First-principles data

BCN (Cm) | r2SCAN+rVV10 | average volume per atom 8.8 A^3/atom
FeTa<sub>3</sub>N<sub>6</sub> (Amm2) | r²SCAN | highest magnetic moment on any atom 0.98 Bohr magnetons | magnetization 0.00 T | energy by which FM order is favored over the best competing order -4 meV per magnetic atom